Calculated properties

According to vdW-DF2, Y5Fe2 [C2/c] (remark: doubtful: it includes the strain energy of another functional's geometry) has a formation energy of -0.07 eV per atom.